Simulation summary

α-cristobalite SiO2(101) with 4.9 single silanols per nm², band of the O-H stretch of hydrogen-bonded OH bonded to Si (the lower in wavenumber of 2 such; one mode per cell) at the reacting site before the step Ta-O-H* + HfCl4 → Ta-O-HfCl3* + HCl (earlier: TaCl5 binds at O-H and loses Cl as HCl, then H2O replaces the grafted group's Cl with OH, releasing HCl (four times)), 1.6 nm² cell
functional: r2SCAN+rVV10
remark: not checked against measurements
IR band intensity per simulation cell (electric field along the surface normal): 280 km/mol

In-Ga-O in the amorphous phase (In:Ga at. ratio 1:1), O atom (of a hydroxyl; neighbours Ga at 2.09 Å (which has 4 O), In at 2.40 Å (6 O), In at 2.40 Å (6 O); H at 0.973 Å; 0.97 Å from the defect) at interstitial H (charge -1; as a hydroxyl; nearest metals Ga at 2.6 Å, In at 2.6 Å, In at 2.6 Å, Ga at 3.1 Å and In at 3.2 Å)
functional: r2SCAN ΔSCF
remark: a learned potential made the glass; it may ionize in a larger cell; metals trap two of the electrons, and in HSE06 such forms are almost never as stable as charge +1; includes a lasting rearrangement of the glass; without the cell's charged background, about 0.2 eV higher per unit of positive charge
O 1s core-level binding energy shift relative to the O average in the defect-free film: 0.70 eV